Simulation summary

TASK run on silicon substituting for gallium near the interface of amorphous SiO2 on amorphous InGaZnO4, distance from interface 1 into the amorphous InGaZnO4: 2.5 Å (remark: one site in one model; shallow levels aren't counted) finished: Fermi-level-independent charge state in the band gap of amorphous InGaZnO4 = 1 e
r2SCAN meta-GGA run on defect complex of an oxygen vacancy and an added hydrogen atom near the a-Al2O3/a-InGaZnO4 heterointerface, distance from interface 2 into the amorphous Al2O3: 0.4 Å (remark: one site in one model; shallow levels aren't counted; the passivant doesn't stay bonded at the defect; includes a wider rearrangement of the stack) finished: Fermi-level-independent charge state in the band gap of amorphous InGaZnO4 = 3 e